First-principles data

With DFT-r2SCAN, we obtain for Ca9Nb7O24 [P-1] a shear modulus of 80 GPa and an E-modulus of 207 GPa.
Calculations on GaV2O4 [P2/c] with r²SCAN+U yield a shear modulus of 78 GPa and an E-modulus of 206 GPa.
Calculations on Fe3Cu2ZnAl4 [Pmmm] with DFT-r2SCAN yield a shear modulus of 67 GPa and an E-modulus of 165 GPa.
Calculations on hexagonal NiS with r²SCAN+rVV10 yield a shear modulus of 53 GPa and an E-modulus of 138 GPa.
With DFT-r2SCAN, we obtain for FeCoP [F-43m] a shear modulus of 84 GPa and an E-modulus of 217 GPa.
With r²SCAN+U, we obtain for RbFeO2 [P21] a shear modulus of 19 GPa and an E-modulus of 49 GPa.
Calculations on Sc3Rh3SiP2 [P-62m] with DFT-r2SCAN yield a shear modulus of 81 GPa and an E-modulus of 209 GPa.
Calculations on TcSi [P213] with DFT-r2SCAN yield a shear modulus of 108 GPa and an E-modulus of 282 GPa.